DFT results

When Sb_Ga at the inversion domain boundary with the IDB* structure on the (10-10) plane in gallium nitride (P6_3mc, hexagonal) (charge 0) is calculated with HSE06 on r2SCAN geometries (remark: not checked against measurements), the E_seg at the site nearest the fault plane, negative for binding is -0.443 eV.

We ran r²SCAN on tetragonal (P42/nmc) HfO2 with Ce on 3.12% of the cation sites (stress-free, one quasi-random Hf31CeO64 cell) (remark: the same calculation in r2SCAN+rVV10 missed its lab check; functionals disagree widely) and found that its average clamped static dielectric constant is 120.9, its smallest principal component of the clamped static dielectric tensor is 17.4, its intermediate principal static dielectric constant at constant strain is 167.8 and its greatest principal value of the static relative permittivity tensor at zero strain change is 177.6.

We ran r2SCAN+rVV10 on wurtzite AlN containing 8.33 at.% boron relative to total cations ((0001) film at -2% biaxial strain, one quasi-random Al44B4N48 cell, uniform polarization reversal through the layered hexagonal structure) (remark: this method missed its lab check; real films switch at far lower fields) and found that its intrinsic coercive field for forward switching, from the steepest slope of the energy path is 46.0 MV/cm and its backward intrinsic coercive field (maximum-slope estimate from the switching path) is 46.2 MV/cm.

We ran r2SCAN+rVV10 on the etch step (*Si)3Si• + CH3F(g) → (*Si)3SiF + CH3(g) (the dangling bond taking F from CH3F) on Si(111), with one H on each top Si atom (1.15 nm² cell) and found that its change in zero-point energy from the adsorbed reactant to the transition state is -0.09 eV, its ΔZPE (separated reactants → TS) is -0.07 eV, its ΔZPE for reactant adsorption is 0.02 eV and its zero-point vibrational energy (ZPVE) correction to the reaction energy, with reactants and products at infinite separation is -0.18 eV.

We ran DD-RSH-CAM on Ru at an interstitial site in orthorhombic germanium selenide (remark: a lower state may be missing; a charge may not be stable; this method missed its lab check on levels) and found that its zero-phonon transition energy for electron capture by the q = +1 defect is 0.68 eV, its lattice reorganization energy λ (e⁻ capture, initial q = +1) is 0.24 eV, its average phonon energy ⟨ħω⟩ for electron trapping at a defect of charge +1 is 19 meV, its lower bound on the Huang–Rhys factor S for electron capture in charge state +1 is 12.2, its classical barrier for nonradiative electron capture in the +1 charge state is 0.21 eV and its PL band maximum ħω_max for radiative capture of a CBM electron in charge state +1 is 0.44 eV.

We ran r²SCAN on Si3N4 (P63/m) (β-Si3N4-type structure, in biaxial tension in (11-20), equal strains in the plane, free along its normal) (remark: past the first instability in r2SCAN) and found that its through-thickness strain at 18% equibiaxial strain is -13.2 %, its through-thickness strain at 20% equibiaxial strain is -14.9 % and its through-thickness strain at 20.5% equibiaxial strain is -15.7 %.

We ran HSE06 on the vacancy-C pair (v(O)–C(O)) in wurtzite zinc oxide (P6_3mc, hexagonal) (in the lowest form on its migration path) (remark: a rival form or path lies close; not checked against measurements) and found that its defect relaxation volume for q = 0 is 6.8 Å³.

We ran HSE06 on Si_2O≡Si dangling bond near the Si(001)/HfSiO4 interface (0.7 Å into the Si from interface 1, the upper (001) face of Si against HfSiO4) (remark: one site in one model; this method failed its lab check) and found that its 0/-1 CTL referenced to the VBM of amorphous HfSiO4 is 3.82 eV and its (0/-1) charge transition level below the CBM of amorphous HfSiO4 is 2.08 eV.

When layered hexagonal Al0.75Sc0.25N alloyed with La (16.7% of the cation sublattice), flat layers imposed (clamped to the wurtzite phase's (0001) plane at +1% biaxial strain, one quasi-random Al28Sc12La8N48 cell) is calculated with r2SCAN+rVV10 (remark: not checked against measurements), the a is 3.397 Å and the unit-cell edge c is 4.857 Å.

When an O atom (bonded to 2 Ga and 1 Zn; 2.90 Å from the defect) at interstitial H (charge +1; as a hydroxyl; nearest metals Ga at 2.4 Å, Ga at 2.6 Å, In at 2.6 Å, Ga at 2.8 Å and Ga at 2.9 Å) in In-Ga-Zn oxide (amorphous, 1:4:1 metal atomic ratio) is calculated with LAK on r2SCAN geometries (remark: such values missed their lab check; a learned potential made the glass; includes a lasting rearrangement of the glass), the ¹⁷O quadrupolar coupling constant C_Q is 4.37 MHz.

When layered hexagonal phase of AlN containing calcium at 8.33% and titanium at 8.33% of the cation sites, constrained to stay flat (stress-free, one quasi-random Al40Ca4Ti4N48 cell) is calculated with r2SCAN+rVV10, the effective CN of N is 4.5 and the mean bond distance of N to its bonded neighbours is 1.971 Å.

When the aqueous cleavage of the Zr-O bond of Zr(OH)3-OSi(OH)3 (a cluster model of a silicate of Zr) by acid hydrolysis with H3O⁺ (3 further explicit waters, etchant at 1 mol/L, hydrolysis) is calculated with PBE0-D3(BJ)/SMD//B3LYP-D4 (remark: this method missed its lab check; the metal has fewer neighbors than in many solids, so may react far more easily than its film; the metal may hold too few waters; ωB97M-V's barriers on metals are below measured ones; forms with a further bridge, which can be much lower, were left out), the Gibbs energy of activation at 25 °C taken as the largest increase from the reactants or any preceding minimum is 53.7 kJ mol⁻¹ and the decadic logarithm of the Eyring–Polanyi rate per bond in s⁻¹ at 25 °C with etchant at 1 mol dm⁻³ is 3.4.

When the adsorption system BOC(CH3)(CHC(CH3)(O)) on iridium (111) is calculated with RPBE//rev-vdW-DF2 (remark: the same calculation in rev-vdW-DF2 missed its lab check; some starts fell apart, so it may be short-lived), the formation energy w.r.t. BH3(g) + H2O(g) + CH4(g) + H2(g) is 4.49 eV.

When L10 TiAl(111) with 8.1 O atoms per nm², deposited at random and annealed (mean of 2 samples, 111 Å² surface cell) is calculated with PBEsol + Boltzmann transport (remark: the same calculation in r2SCAN missed its lab check on pure metals), the diffusivity of surface scattering, 1 - p (0 if perfectly specular) is 0.846, the resistivity increase due to surface scattering times film thickness, per surface, for thick films, averaged over the direction of current flow is 15.03 μΩ cm nm, the thickness-normalized surface resistivity contribution, Δρ·t per surface, thick film, [1-10] current direction is 11.46 μΩ cm nm and the thickness-normalized surface resistivity contribution, Δρ·t per surface, thick film, [11-2] current direction is 18.60 μΩ cm nm.

When the F-Hf pair (F(i)–Hf(Si)) in α-quartz silica (charge -1) is calculated with r²SCAN, the O Bader charge averaged over 2 atoms located 2.1 Å from the center of the defect is -1.46 e, the atoms-in-molecules (AIM) charge of one oxygen atom 2.4 Å from the defect's center is -1.46 e, the atoms-in-molecules (AIM) charge of one silicon atom 2.8 Å from the defect's center is 3.21 e, the Bader charge on a single O atom at 3.0 Å from the defect centre, the lower of 2 distinct values there is -1.62 e, the net Bader charge of one oxygen atom located 3.0 Å from the center of the defect, for the higher-valued of 2 kinds of site there is -1.48 e and the atoms-in-molecules (AIM) charge of one silicon atom 3.0 Å from the defect's center is 3.22 e.

When an O atom (neighbours In at 2.19 Å (which has 6 O), In at 2.20 Å (5 O), In at 2.25 Å (6 O)) in In-Ga-Zn oxide (amorphous, 10:1:1 metal atomic ratio) (defect-free, quenched sample 4, 1 eV broadening, energy scale calibrated to ZnO's measured peak) is calculated with LAK with a full core hole on r2SCAN geometries (remark: such values missed their lab check; a learned potential made the glass), the E_onset (O K-edge, σ = 0.25 Mb) is 531.05 eV, the spectral centroid E_c of the oxygen K-edge absorption in the range 528 to 548 eV is 537.90 eV, the oxygen K-edge absorption peak energy (1st of 2 peaks) is 532.8 eV and the energy of the 2nd of 2 peaks in the O K-edge XANES is 536.0 eV.